Calculated properties

PBEsol ΔSCF on r2SCAN+rVV10 geometries predicts that a surface Si atom (bonded to 3 Si, and to O of the adsorbate; 0.4 Å below the adsorbate-free surface's top heavy atom) beside reacted AlMe2(OiPr) (split into C4H10AlO (on Si) and CH3 (on Si)) on bare (100)-oriented silicon surface with asymmetric dimers in a primitive (2×2) pattern (adsorption density 0.85 nm⁻²) (remark: its lab check passed, but had no case like this; other products may be lower) has a core-level Si 2p3/2 binding energy (from the vacuum level of the adsorbate-free surface, calibrated to one measured line) of 105.23 eV and a core-level Si 2p3/2 binding-energy shift (relative to the substrate's own line) of 0.89 eV.